Simulation summary

- Ga4In2N4SbP (Cm): r²SCAN mean In–neighbor distance (2 nearest neighbors) 2.341 Å
- In2Al4N3P3 (No. 8): HSE06 mean In–neighbor distance (2 nearest neighbors) 2.203 Å